First-principles data

1. ZrSi$_{2}$ in Cmcm, S bound to the Si vacancy, the lowest of the inequivalent Si sites, S next to 8 Si and 4 Zr, including the vacancy's formation, S taken from H2S with release of H2, removed Si referred to the pure element: r²SCAN (remark: not checked against measurements) E$_{sol}$ (no ZPE) 0.56 eV, solution energy E$_{sol}$ including zero-point energy 0.46 eV
2. AlTi$_{2}$N in P6$_{3}$/mmc, Mn-on-N substitution (MnN): PBEsol on r²SCAN geometries (remark: not checked against measurements) dissolution energy of Mn with bulk Mn and N$_{2}$ as reference states 7.99 eV
3. TiB$_{2}$ in P6/mmm, Ta-on-Ti substitution (TaTi), rich limits set by the pure elements or spontaneous vacancies, ignoring other compounds: r²SCAN (remark: not checked against measurements; may not be converged with the cell's size) solution energy of Ta under Ti-rich conditions, relative to bulk Ta 0.82 eV, solution energy of Ta under B-rich conditions, relative to bulk Ta -2.55 eV
4. excess Co atom in non-crystalline Zr$_{2}$Al$_{2}$O$_{7}$, charge -1, Fermi level at mid-gap, mean over cells' lowest sites: PBEsol on r²SCAN geometries (remark: not checked against measurements; a learned potential made the glass; this method may prefer other sites) heat of solution relative to bulk Co 3.77 eV, solution energy relative to an isolated Co atom -2.06 eV
5. excess In atom in non-crystalline TiO$_{2}$, charge +3, Fermi level at mid-gap, mean over cells' lowest sites: PBEsol on r²SCAN geometries (remark: not checked against measurements; a learned potential made the glass) heat of solution relative to bulk In -2.74 eV, solution energy relative to an isolated In atom -5.46 eV
6. RhSi in Pnma, interstitial S atom ($\mathrm{S_{i}}$), most stable site, S next to 1 Si and 3 Rh, host Si displaced off the lattice sites, S taken from S2 gas: RPBE on rescaled r²SCAN geometries (remark: not checked against measurements) E$_{sol}$ (no ZPE) 3.18 eV, E$_{sol}$ incl. r2SCAN ZPE 3.24 eV
7. TiSi$_{2}$ in Cmcm, W-on-Ti substitution (WTi), rich limits set by the pure elements or spontaneous vacancies, ignoring other compounds: PBEsol on r²SCAN geometries (remark: not checked against measurements) solution energy of W under Ti-rich conditions, relative to bulk W 1.83 eV, solution energy of W under Si-rich conditions, relative to bulk W -0.19 eV
8. OsAl in Pm-3m, Re on Al's site, rich limits set by the pure elements or spontaneous vacancies, ignoring other compounds: PBEsol on r²SCAN geometries (remark: not checked against measurements) solution energy of Re under Os-rich conditions, relative to bulk Re 0.26 eV, solution energy of Re under Al-rich conditions, relative to bulk Re 0.97 eV
9. V$_{2}$N in P$\bar{3}$1m, interstitial Ir atom ($\mathrm{Ir_{i}}$): r²SCAN (remark: not checked against measurements) heat of solution of Ir from bulk iridium 4.61 eV
10. Ni2Si in Pnma, interstitial Cd: PBEsol on r²SCAN geometries (remark: not checked against measurements; the whole cell distorts, so it may depend on the cell's size; it pushes an atom of Ni off its site) heat of solution of Cd from bulk cadmium 5.34 eV
11. IrSi in Pnma, P bound to the Si vacancy, P next to 6 Ir and 2 Si, including the vacancy's formation, P taken from PH3 with release of H2, removed Si referred to the pure element: r²SCAN (remark: not checked against measurements) E$_{sol}$ (no ZPE) 0.32 eV, solution energy E$_{sol}$ including zero-point energy 0.14 eV
12. Ru2Al3 in I4/mmm, K on Ru's site: PBEsol on r²SCAN geometries (remark: not checked against measurements; may not be converged with the cell's size) defect formation energy of dissolved K, chemical potentials fixed by bulk K and bulk Ru 6.37 eV
13. excess Co atom in non-crystalline MgAl$_{2}$O$_{4}$, charge +2, Fermi level at mid-gap, mean over cells' lowest sites: HSE06 on r²SCAN geometries (remark: not checked against measurements; a learned potential made the glass) solution energy relative to an isolated Co atom -2.92 eV
14. Al in Fm-3m, Os on Al's site: PBEsol on r²SCAN geometries (remark: not checked against measurements) heat of solution of Os from bulk osmium -1.01 eV
15. excess Bi atom in non-crystalline Ti$_{35}$Al$_{15}$N$_{50}$, relaxed from the largest voids, mean over sites: RPBE on r²SCAN geometries (remark: not checked against measurements; a learned potential made the glass; the glass settled further at some sites) heat of solution relative to bulk Bi 1.92 eV
16. AlSc in Pm$\bar{3}$m, Hf-on-Al substitution (HfAl): PBEsol on r²SCAN geometries (remark: not checked against measurements) defect formation energy of dissolved Hf, chemical potentials fixed by bulk Hf and bulk Al 0.90 eV